DFT results

We ran PBEsol on AlAg2BS4 (I-4) (ε_biax = -1.5% in the (001) plane) (remark: without LO-TO splitting) and found that its highest zone-center phonon frequency is 618 cm-1.
We ran PBEsol on TiLu2O5 (Cmcm) (remark: without LO-TO splitting) and found that its highest zone-center phonon frequency is 742 cm-1.
When AlAgS2 (P6_3/mmc) is calculated with r2SCAN+D3(BJ)-ATM (remark: without LO-TO splitting), the highest zone-center phonon frequency is 500 cm-1.
We ran HSE06 on Mo2CSi (P6_3/mmc) (remark: without LO-TO splitting) and found that its highest zone-center phonon frequency is 617 cm-1.
We ran MACE-MPA-0 (machine-learned potential) on TiGeAs (P4/nmm) (remark: without LO-TO splitting) and found that its highest zone-center phonon frequency is 294 cm-1.
We ran HSE06 on AlLiO2 (I-42d) (remark: without LO-TO splitting) and found that its highest zone-center phonon frequency is 773 cm-1.
When Cu3Au-type InPt3 (ε_biax = +0.8% in the (111) plane) is calculated with PET-OMAD-S (machine-learned potential) (remark: without LO-TO splitting), the highest zone-center phonon frequency is 183 cm-1.
We ran MACE-MPA-0 (machine-learned potential) on Ag5Eu (F-43m) (remark: without LO-TO splitting) and found that its highest zone-center phonon frequency is 193 cm-1.
When Ni3Mg2As (R-3m) is calculated with HSE06 (remark: without LO-TO splitting), the highest zone-center phonon frequency is 354 cm-1.
When HfSe2 (Pca2_1) is calculated with MACE-MPA-0 (machine-learned potential) (remark: without LO-TO splitting), the highest zone-center phonon frequency is 188 cm-1.
When YCuIn5 (P4/mmm) is calculated with PBEsol (remark: without LO-TO splitting), the highest zone-center phonon frequency is 174 cm-1.
When SnPb5S5Se (P3m1) (+3.6% biaxial strain in (0001), no Poisson relaxation) is calculated with PET-MAD-S 1.6 (machine-learned potential) (remark: without LO-TO splitting), the highest zone-center phonon frequency is 229 cm-1.